Within r²SCAN, a substitutional vanadium impurity at the W site (site 1 of 5) in orthorhombic MoTaW5 (Fmm2) (20% V) is found to have a density of states within about 0.4 eV of the Fermi level of 0.538 states/eV per atom.
Within HISS, the (11-20) surface of La2CoSi (R3m) (10.1 Å film) is found to have a calculated band gap of 0.00 eV.